Computed values

HfSiC₂ (space group Pmm2, no. 25) by DFT-PBEsol → crystallographic density Dx 7.791 g cm⁻³, mean nearest-neighbor separation 1.830 angstrom, lattice parameter a 2.639 angstrom, unit-cell edge length b 3.046 angstrom, c-axis length 6.114 angstrom, ⟨d⟩ from the Hf site to its 2 NNs 2.277 angstrom
cadmium metastannate (space group C2/m, no. 12), -3.6% biaxial strain in the (001) plane, other dimensions held by DFT-PBEsol → mean nearest-neighbor separation 2.027 angstrom, smallest first-neighbour distance of oxygen 1.940 angstrom, distance from O to its farthest first-shell neighbor 2.158 angstrom